Computed values

We ran rev-vdW-DF2 on a film, in (110) orientation, of ZnCo2Si (approximately 11 Å thick, indexed in the ordered unit cell, with Ir on the outermost Co sites) and found that its calculated band gap is 0.0 eV. We ran HISS on the (010) surface of Mo2N3 (space group Cm) (4.3 Å thick film) and found that its calculated smallest direct gap is 0.642 eV.